Computed values

- the gas-phase dissociative electron attachment e⁻ + W(CO)3(PH3) → W(CO)2(PH3)⁻ + CO: PBE0-D3(BJ)//ωB97X-D3(BJ) (remark: not checked against measurements) thermochemical threshold energy at 0 K 1.04 eV
- gas-phase ion-pair formation e⁻ + TaO(OMe)3 → Ta(OMe)3⁺ + O⁻ + e⁻: r²SCAN-D4//ωB97X-D3(BJ) (remark: not checked against measurements) thermochemical threshold energy at 0 K 12.18 eV
- gas-phase dissociative ionization e⁻ + AlMeI → AlMe + I⁺ + 2 e⁻: r²SCAN-D4//ωB97X-D3(BJ) (remark: not checked against measurements) thermochemical threshold energy at 0 K 12.89 eV
- gas-phase ion-pair formation e⁻ + ZrCpBr → ZrCp⁺ + Br⁻ + e⁻: CCSD(T)//ωB97X-D3(BJ) (remark: not checked against measurements) thermochemical threshold energy at 0 K 7.21 eV
- Cl⁻ production by DEA to gas-phase SiH2FCl with SiH2F as the neutral fragment: PBE0-D3(BJ)//ωB97X-D3(BJ) (remark: not checked against measurements) thermochemical threshold energy at 0 K 1.27 eV
- gas-phase ion-pair formation e⁻ + ZrCpF2 → ZrCpF⁺ + F⁻ + e⁻: B2GP-PLYP-D3(BJ)//ωB97X-D3(BJ) (remark: not checked against measurements) thermochemical threshold energy at 0 K 9.41 eV
- gas-phase EI fragmentation pathway Sb(SiH3)3 + e⁻ → [Sb(SiH3)2]⁺ + SiH3 + 2e⁻: PBE0-D3(BJ)//ωB97X-D3(BJ) (remark: not checked against measurements) thermochemical threshold energy at 0 K 10.55 eV
- I⁻ production by DEA to gas-phase MoI4 with MoI3 as the neutral fragment: PBE0-D3(BJ)//ωB97X-D3(BJ) (remark: not checked against measurements) thermochemical threshold energy at 0 K -0.63 eV